DFT results

At the rev-vdW-DF2 level, SiOCH(CH3)2 adsorbed on the (131) surface of C54-phase TiSi2 with mixed Si/Ti termination (lattice parameters a < b < c) shows a q_ads (Bader) of -0.35 e, an adsorption-induced work function change at a coverage of one adsorbate per 1.11 nm² of -0.44 eV and a harmonic ν_max of the adsorbate of 3020 cm-1.
According to rev-vdW-DF2, P(CH3)2 on Al-terminated θ-CuAl2(001) has a q_ads (Bader) of -0.79 e, an adsorption-induced work function change at a coverage of one adsorbate per 1.46 nm² of -0.41 eV and a harmonic ν_max of the adsorbate of 3020 cm-1.
At the rev-vdW-DF2 level, SiI2CH2CHCH2 on the mixed cobalt/silicon-terminated CoSi (100) surface (remark: a pose with a barely broken bond is lower; some starts fell apart, so it may be short-lived) shows a q_ads (Bader) of -0.23 e, an adsorption-induced work function change at a coverage of one adsorbate per 1.17 nm² of 0.08 eV and a harmonic ν_max of the adsorbate of 3072 cm-1.
According to rev-vdW-DF2, SiH3SiH2 surface species on a Mo5Si3(110) slab with silicon termination has a q_ads (Bader) of -0.21 e, an adsorption-induced work function change at a coverage of one adsorbate per 1.01 nm² of -0.06 eV and a harmonic ν_max of the adsorbate of 2144 cm-1.
At the r2SCAN+rVV10 level, phenol adsorbed on bare NiAl(110) (coverage 1.08 per nm², intact) shows an adsorbate net charge from Bader analysis of -0.10 e and an adsorbate-induced work-function shift, Δφ of -0.83 eV.
At the rev-vdW-DF2 level, Hf(N(CH3)2)(NH2) adsorbed on Hf/N-terminated HfN(100) (remark: the program warned about an electronic state) shows a q_ads (Bader) of -0.29 e, an adsorption-induced work function change at a coverage of one adsorbate per 1.03 nm² of -0.22 eV and a harmonic ν_max of the adsorbate of 3392 cm-1.
At the r2SCAN+rVV10 level, 1,2,4-triazole adsorbed on amorphous Si2N2O with 1.7 NH2, 3.4 OH and 3.4 NH per nm² (coverage 0.85 per nm², intact) (remark: one small patch, and a learned potential made the glass; the surface is metastable, as it has a lower form) shows an adsorbate net charge from Bader analysis of 0.03 e and a vacuum level shift upon adsorption of 0.31 eV.
According to rev-vdW-DF2, O adatom on Ru(0001) precovered with 7.9 CO per nm² (1.02 nm² cell) has a q_ads (Bader) of -0.84 e, a ΔWF on adsorption of 0.26 eV and a harmonic ν_max of the adsorbate of 467 cm-1.
According to r2SCAN+rVV10, Ga(CH3)3/AlN(10-10) (clean surface) (coverage 1.08 per nm², intact) (remark: partly dissociated, with a bond stretched by over 18%; at best metastable, as a reacted form is lower in r2SCAN+rVV10) has an adsorbate net charge from Bader analysis of -0.21 e and a vacuum level shift upon adsorption of -0.04 eV.
At the r2SCAN+rVV10 level, phenol adsorbed on bare α-Al2O3(0001) (coverage 0.73 per nm², intact) shows an adsorbate net charge from Bader analysis of 0.02 e and a vacuum level shift upon adsorption of -0.65 eV.
According to r2SCAN+rVV10, ZrCl4 on bare La2O3(0001) in its hexagonal polymorph (coverage 0.83 per nm², intact) has an adsorbate net charge from Bader analysis of -0.34 e and a vacuum level shift upon adsorption of 0.97 eV.
According to rev-vdW-DF2, adsorbed CH2CH2OH on Pt(111) has a q_ads (Bader) of 0.07 e, an adsorption-induced work function change at a coverage of one adsorbate per 1.29 nm² of -0.74 eV and a harmonic ν_max of the adsorbate of 3548 cm-1.
At the rev-vdW-DF2 level, CH3C(CH)CH adsorbed on Mo(321) shows a q_ads (Bader) of -1.32 e, an adsorption-induced work function change at a coverage of one adsorbate per 1.11 nm² of -0.40 eV and a harmonic ν_max of the adsorbate of 3028 cm-1.
At the r2SCAN+rVV10 level, AlMe2(OiPr) adsorbed on α-quartz SiO2(0001) with 9.7 geminal silanols per nm² (coverage 0.70 per nm², intact) shows an adsorbate net charge from Bader analysis of 0.09 e and a vacuum level shift upon adsorption of 0.00 eV.
According to rev-vdW-DF2, adsorbed CHC on Al3Sc(111) (mixed Al/Sc termination, N precoverage 13.8 nm⁻²) (1.16 nm² cell) (remark: the surface itself rearranges; the layer rearranges into a lower form than its reference; the layer is metastable) has a q_ads (Bader) of -0.87 e, a ΔWF on adsorption of -0.31 eV and a harmonic ν_max of the adsorbate of 3316 cm-1.
At the r2SCAN+rVV10 level, SiMe4 adsorbed on bare Si0.5Ge0.5(100), with buckled dimers (p(2×2)) (coverage 0.82 per nm², intact) (remark: one random arrangement of the alloy) shows an adsorbate net charge from Bader analysis of -0.01 e and a vacuum level shift upon adsorption of -0.26 eV.
At the rev-vdW-DF2 level, Ta((CH3)3CN)(NH3) adsorbed on N-terminated ε-TaN(10-11) shows a q_ads (Bader) of 0.46 e, an adsorption-induced work function change at a coverage of one adsorbate per 1.12 nm² of -1.49 eV and a harmonic ν_max of the adsorbate of 3440 cm-1.
At the r2SCAN+rVV10 level, SiF2 adsorbed on monolayer MoS2 (freestanding) (coverage 0.72 per nm², intact) shows an adsorbate net charge from Bader analysis of -0.03 e and a vacuum level shift upon adsorption of 0.26 eV.
According to rev-vdW-DF2, adsorbed CH2CC on Rh(211) has a q_ads (Bader) of -0.49 e, an adsorption-induced work function change at a coverage of one adsorbate per 1.07 nm² of -0.22 eV and a harmonic ν_max of the adsorbate of 3091 cm-1.
According to r2SCAN+rVV10, B(OiPr)3 adsorbed on bare Cu(111) (coverage 0.67 per nm², intact) has an adsorbate net charge from Bader analysis of -0.09 e and an adsorbate-induced work-function shift, Δφ of -0.72 eV.
According to rev-vdW-DF2, AlH2(N(CH3)3) adsorbed on Al/Ir-terminated IrAl(110) (remark: a bond is so stretched that an adsorbate may be little more than its pieces; some starts fell apart, so it may be short-lived) has a q_ads (Bader) of 1.07 e, an adsorption-induced work function change at a coverage of one adsorbate per 1.02 nm² of -1.64 eV and a harmonic ν_max of the adsorbate of 3049 cm-1.
At the rev-vdW-DF2 level, atomic C adsorbed on Ni(111) shows a q_ads (Bader) of -0.51 e, an adsorption-induced work function change at a coverage of one adsorbate per 0.85 nm² of 0.13 eV and a harmonic ν_max of the adsorbate of 562 cm-1.
At the rev-vdW-DF2 level, CH3CH2CH2C adsorbed on Al-terminated Al3Ti(110) shows a q_ads (Bader) of -1.76 e, an adsorption-induced work function change at a coverage of one adsorbate per 1.4 nm² of -0.18 eV and a harmonic ν_max of the adsorbate of 2999 cm-1.
According to r2SCAN+rVV10, Hf(OiPr)4 adsorbed on Si(100)-(2×1), with one OH and one H on each dimer, and every OH on the same side of the row (coverage 0.42 per nm², intact) has an adsorbate net charge from Bader analysis of 0.02 e and a vacuum level shift upon adsorption of -0.20 eV.
According to r2SCAN+rVV10, acetic acid adsorbed on hydroxylated bixbyite In2O3(111), with 3.4 bridging OH per nm² (coverage 0.56 per nm², intact) (remark: at best metastable, as a reacted form is lower in r2SCAN+rVV10) has an adsorbate net charge from Bader analysis of -0.19 e and a vacuum level shift upon adsorption of 0.29 eV.
According to r2SCAN+rVV10, SO2 on unpassivated CoSi2(111), Si-Co-Si trilayer-terminated (coverage 0.91 per nm², intact) has an adsorbate net charge from Bader analysis of -1.48 e and an adsorbate-induced work-function shift, Δφ of -0.02 eV.
At the rev-vdW-DF2 level, adsorbed Si(CH3)(OC(CH3)(CHC(CH3)(O))) on iridium (111) shows a q_ads (Bader) of 0.56 e, an adsorption-induced work function change at a coverage of one adsorbate per 1.03 nm² of -1.30 eV and a harmonic ν_max of the adsorbate of 3058 cm-1.
According to r2SCAN+rVV10, pyridine adsorbed on bare β-Ga2O3(010) (coverage 0.73 per nm², intact) (remark: the surface is metastable, as it has a lower form) has an adsorbate net charge from Bader analysis of 0.17 e and a vacuum level shift upon adsorption of -1.27 eV.
According to r2SCAN+rVV10, MoF6 adsorbed on the hydroxylated monoclinic HfO2 (-111) surface (2.3 terminal OH/nm² and 2.3 bridging OH/nm²) (coverage 0.76 per nm², intact) (remark: partly dissociated, with a bond stretched by over 18%) has an adsorbate net charge from Bader analysis of -0.65 e and a vacuum level shift upon adsorption of 0.50 eV.
At the r2SCAN+rVV10 level, MgCp2 adsorbed on bare rutile SnO2(110) (coverage 0.78 per nm², intact) (remark: partly dissociated, with a bond stretched by over 18%) shows an adsorbate net charge from Bader analysis of 0.77 e and a vacuum level shift upon adsorption of -1.67 eV.
According to rev-vdW-DF2, CH3C(CH)OH adsorbed on Al-terminated RuAl(100) (remark: some starts fell apart, so it may be short-lived) has a q_ads (Bader) of -0.93 e, an adsorption-induced work function change at a coverage of one adsorbate per 1.07 nm² of -0.50 eV and a harmonic ν_max of the adsorbate of 3607 cm-1.
According to r2SCAN+rVV10, PhSH adsorbed on hydroxylated monoclinic ZrO2(-111), with 4.5 bridging OH per nm² (coverage 0.75 per nm², intact) (remark: at best metastable, as a reacted form is lower in r2SCAN+rVV10) has an adsorbate net charge from Bader analysis of 0.05 e and a vacuum level shift upon adsorption of -0.28 eV.